Computed values

Within DFT-r2SCAN, amorphous Si67B27La6 oxynitride with 49% N (remark: a learned potential made the glass) is found to have a static dielectric constant of 6.53.